TASK on r2SCAN geometries gives InGaZnO4 (space group R3m) with 4% W substitution on the Zn sublattice (4.9×10²⁰ cm⁻³) (Ga and Zn on distinct layers, neutral supercell dopants, host r2SCAN lattice constants, 3m site symmetry, SOC neglected) (remark: not checked against measurements) an E − E_VBM of the second-lowest minority-spin W d level in the conduction band, band average of 5.68 eV, a minimum of the second-lowest minority-spin W d-derived conduction-band level relative to the valence band maximum of 5.65 eV, an E_max of the second-lowest minority-spin W d level in the CB, referenced to the valence band maximum of 5.69 eV, a filling fraction of the second-lowest W d level in the conduction band for the minority spin of 0.0 % and a localisation on W of the next-to-lowest minority-spin W d level in the conduction band of 58 %.